DFT results

## tetragonal Au1 Br7 Cs2 (I4/mmm)
DFT-r2SCAN results
mean electron mass: 0.40 m_e

## monoclinic Ge1 O6 Pd2 (C2/m), 2D sheet, thickness of 2 layers
DFT-PBEsol results
mean electron mass: 1.21 m_e

## orthorhombic ordered Ga₀.₄Al₀.₆P₀.₂As₀.₈ (Imm2)
mBEEF results
mean electron mass: 0.16 m_e

## tetragonal As1 Ca2 H1 (P4/nmm)
DFT-r2SCAN results
mean electron mass: 0.58 m_e

## monoclinic ordered Ag₂Si₀.₅Ge₀.₅SeTe₂ (Cm)
DFT-r2SCAN results
remark: doubtful: the gap is so narrow that the bands may be inverted
mean electron mass: 0.10 m_e

## MgSi2O5 (Cmcm)
HSE12s results
mean electron mass: 0.46 m_e

## Mg4SiGeO8 (F-43m)
revTPSS results
mean electron mass: 0.34 m_e

## monoclinic ordered Hg₀.₂Mg₀.₇Zn₀.₁Se₀.₂Te₀.₈ (Cm)
DFT-r2SCAN results
mean electron mass: 0.13 m_e